Within HISS, nitrogen substituting for oxygen in amorphous InGaZnO4 (In–O bond distances of 2.05, 2.06 and 2.12 Å at this oxygen site before the defect is introduced) (remark: a learned potential made the glass; not checked against measurements, and a related check on crystals missed; one site in one model; includes a lasting rearrangement of the glass) is found to have a (+1/-1) defect level below the bottom of the conduction band of 1.20 eV and a (+1/-1) defect level above the top of the valence band of 2.09 eV.
fluorine incorporated in place of oxygen in an amorphous oxide of In, Ga and Zn in the atomic ratio 1:1:4 (oxygen site, original nearest neighbors: Ga 1.82 Å, Zn 1.89 Å, Zn 1.92 Å) was studied in HSE06 (relaxed in HSE06) (remark: a learned potential made the glass; not checked against measurements; one site in one model), where its (+1/-1) defect level below the bottom of the conduction band equals -1.12 eV.